Simulation summary

We ran DFT-PBEsol on a neutral Zn vacancy (next to 12 Zn) in RhZn7 (Fm-3m) (32-atom cell, Rh-rich) and found that its formation energy is -0.1 eV. We ran DFT-PBEsol on a neutral H interstitial in CaZn (Cmcm) (24-atom cell, Ca-rich) and found that its formation energy is -0.4 eV. When the (11-20) surface of trigonal HfTi3As2P2 (P3m1) (7.1-Å-thick slab) is calculated with DFT (r2SCAN), the surface energy is 1.7 J/m². We ran vdW-DF3-opt2 on a two-dimensional (2D) nanosheet of In2Si2TeS5 (remark: doubtful) and found that its ionization potential is 6.3 eV. When silver replacing copper in monoclinic Hf6PdCu (C2/m) (1/4 substitution) is calculated with hybrid DFT (HSE06), the substitution energy is 0.2 eV. When bulk Ga2O3 (α (corundum), R-3c) is measured, the smallest direct gap is 5.3 eV. When the (0001) surface of alpha-Ga2O3 (R-3c) (9.0 Å film) is calculated with rSCAN, the calculated smallest direct gap is 3.526 eV. Measurements on Ta2C (P-3m1) find a formation enthalpy of -47.2 kcal/mol (298 K). We ran vdW-DF3-opt1 on orthorhombic ditantalum carbide (Pnma) and found that its formation energy is -0.7 eV per atom. When a neutral sulfur-on-tungsten antisite defect in hexagonal ordered W0.5Mo0.5S2 (P-6m2) (calculated in a cell of 24 atoms) is calculated with r2SCAN+D3(BJ), the mean outward shift of the defect site's first shell of neighbours is 0.025 Å and the largest shift of a host atom is 0.069 Å. We ran hybrid DFT (HSE06) on triclinic Ca3Bi3As2PSeS2 (P1) and found that its density is 5.724 g/cm³, its mean distance to the nearest neighbour is 2.798 Å, its lattice constant a is 7.177 Å, its lattice constant b is 7.179 Å, its lattice constant c is 7.366 Å and its mean distance from S to its 6 nearest neighbours is 2.960 Å. We ran DFT-PBEsol on lithium replacing zinc in tetragonal Ag2Zn2Sn (P4/mbm) (1/12 substitution) and found that its density of states within about 0.4 eV of the Fermi level is 0.285 states/eV per atom. We ran PET-OMAD-S (machine-learned potential) on a neutral cadmium vacancy in rhombohedral MgCdZn4S6 (R3m) (48-atom cell, chemical potentials of the pure elements) and found that its formation energy is 3.2 eV. We ran hybrid DFT (HSE06) on orthorhombic Hf2Zn3 (Cmcm) (remark: doubtful: it includes the strain energy of another functional's geometry) and found that its formation energy is -0.2 eV per atom. When LiAuP2 (C2/m) is calculated with r2SCAN+SOC, the hole mass (harmonic mean over directions) is 0.300 m_e. When a (100) slab of Pd4Au4Bi (around 9 Å in thickness, indices relative to the ordered structure's axes, outermost Au exchanged for Cd) is calculated with DFT (r2SCAN), the density of states within about 0.2 eV of the Fermi level is 0.509 states/eV per atom. When rhombohedral YBiO3 (R3c) is calculated with hybrid DFT (HSE06), the lattice constant a is 6.055 Å and the lattice constant c is 15.20 Å. We ran TM on Ba3SrAg (Pm-3m) and found that its density of states within about 0.4 eV of the Fermi level is 1.409 states/eV per atom. We ran DFT (r2SCAN) on the (10-10) surface of trigonal Zr2Pd4ZnAl (P-3m1) (7.4-Å-thick slab) and found that its work function is 3.9 eV. We ran DFT-PBEsol on tetragonal RuCo2GeSi2 (P4mm) and found that its lattice constant a is 2.865 Å, its lattice constant c is 8.452 Å, its density is 8.323 g/cm³, its mean distance to the nearest neighbour is 2.434 Å and its shortest distance between two atoms is 2.399 Å. When the (11-20) surface of trigonal GaAl3As2Sb2 (P3m1) (10.4-Å-thick slab) is calculated with hybrid DFT (HSE06), the electron affinity is 3.7 eV. We ran PET-OMAD-S (machine-learned potential) on the (1 1 0) surface of cubic HfPdCuIn (F-43m) (11.3-Å-thick slab) and found that its surface energy is 1.5 J/m². We ran DFT (r2SCAN) on sodium replacing calcium in cubic Ca3YAu4 (Im-3m) (1/12 substitution) and found that its substitution energy is 1.0 eV. When the (11-20) surface of rhombohedral MgCd2Zn2Se5 (R3m) (8.3-Å-thick slab) is calculated with DFT (LDA) (remark: doubtful: it includes the strain energy of another functional's geometry), the surface energy is 0.4 J/m². When monoclinic Mg2La2N2SO (Pm) is calculated with DFT-PBEsol, the hole mass (harmonic mean over directions) is 1.474 m_e. We ran DFT (r2SCAN) on hafnium replacing indium in TlSe-type In0.5Ga0.5Te (I4/mcm) (1/8 substitution) (remark: doubtful: the cell's symmetry or starting geometry may have kept it from a lower structure) and found that its mean distance from the doped site to its 10 nearest neighbours is 3.311 Å and its change in volume per atom is -4.936 %.